Simulation summary

CaNiSi2(11-20) (space group #194), 7.7 Å slab | HISS | work function φ: 4.05 eV
Ca2Mg3Ag (space group P63/mmc), (10-10) surface, 5.3 Å film | DFT (r2SCAN) | work function φ: 3.02 eV
Rh8Pd(100) (space group #139), 8.0 Å slab | DFT (PBEsol) | work function φ: 4.57 eV
Ag6TeO6(11-20) (space group #148), 5.1 Å slab | SG4 | work function φ: 4.83 eV
Y2Pd2In (space group P4/mbm), (100) surface, 3.8 Å film | r2SCAN+SOC | work function φ: 3.21 eV
Ta4VGe3 (space group I4/mcm), (100) surface, 10.0 Å film | DFT (PBEsol) | work function φ: 4.52 eV
Zr2AuB2(110) (space group #65), 12.2 Å slab | DFT (r2SCAN) | work function φ: 3.39 eV
ScAgGa(11-20) (space group #194), 8.9 Å slab | hybrid DFT (HSE06) | work function φ: 4.08 eV
ScAu4(001) (space group #87), 4.0 Å slab | HSE03 | work function φ: 4.42 eV
Ta5Se2, neutral Ta-site vacancy (next to 14 Ta) in a sheet, supercell size: 28 atoms | AM05 | work function φ: 3.81 eV
CrIr(100) (space group #51), 10.4 Å slab | hybrid DFT (HSE06) | work function φ: 4.84 eV
Ba2AuCu(010) (space group #38), 11.3 Å slab | DFT-LDA | work function φ: 3.02 eV